Calculated properties

Within DFT (r2SCAN), V3Ru2Ga2 (R-3m) is found to have a theoretical energy band gap of 0.00 eV.
YSc5Ru4 (P4/mmm) was studied in DFT (r2SCAN), where its real part of the dielectric constant at a wavelength of 633 nm equals 3.1 and its imaginary part of the relative permittivity at 633 nm equals 11.
Within DFT (r2SCAN), Ti5MoRh4 (P4/mmm) is found to have a ⟨q_Bader⟩(Ti) of 1.38 e, a ⟨q_Bader⟩(Mo) of -1.10 e and a ⟨q_Bader⟩(Rh) of -1.45 e.
Within r²SCAN+rVV10, Sr2PtCu (R3m) is found to have a ratio of absorption cross-section to particle volume for a small sphere suspended in water at wavelengths of 400 to 700 nm of 30 μm²/μm³ and a ratio of absorption cross-section to particle volume for a small sphere suspended in water at wavelengths of 700 to 1350 nm of 11 μm²/μm³.
Within r²SCAN+rVV10, 119Sn Mössbauer spectroscopy of Ag2InSnTe4 (I-42m) is found to have a Sn isomer shift relative to CaSnO3 or SnO2 of 2.93 mm/s, a QS(Sn) of -0.14 mm/s, a tin electric field gradient (V_zz) of 1.63 ×10²¹ V/m² and a η of the EFG at Sn of 0.00.
SrAgPaS4 (Imma) was studied in r²SCAN+rVV10 shifted to the HSE06 gap, where its refractive index in the long-wavelength limit equals 2.58, its electronic contribution to the dielectric constant equals 6.65, its refractive index at a wavelength of 589 nm equals 3.14, its static electronic birefringence equals 0.197, its Δn at 589 nm equals 0.566 and its direct absorption edge (α = 1 μm⁻¹) equals 2.01 eV.
Within DFT (r2SCAN), Ag6AuGa (P4/mmm) is found to have an average interband dielectric loss factor ε″ over the 800–2500 nm band of 47.
Within DFT (r2SCAN), La2Ag2Zn15 (R-3m) is found to have a lanthanum electric field gradient (V_zz) of -1.60 ×10²¹ V/m², a η of the EFG at La of 0.00, a modulus of the lanthanum nuclear quadrupole coupling e²Qq/h of 7.98 MHz, a highest La NQR frequency of 1.71 MHz, a silver electric field gradient (V_zz) of 2.21 ×10²¹ V/m² and a η of the EFG at Ag of 0.00.
MnGa2SeS3 (P1) was studied in DFT (r2SCAN), where its C45 equals -0.3 GPa, its C46 equals -0.6 GPa and its C56 equals 0.6 GPa.
TiTaS3 (P21/m) was studied in DFT (r2SCAN), where its DOS(E_F) equals 0.40 per eV per atom.
CaTi2O4-type MgAl2O4 was studied in r²SCAN + SOC, where its spin-splitting energy ΔE (VB) equals 0.00 meV, its valence-band spin-splitting coefficient α equals 0.00 eV Å, its CB spin splitting equals 0.00 meV and its spin-splitting coefficient α_CB equals 0.00 eV Å.
Within r²SCAN+U+rVV10, RbTlMn2Br8 (P-3) is found to have an electron effective mass in the ab plane of 0.80 m_0 and an electron effective mass along the c axis of 0.44 m_0.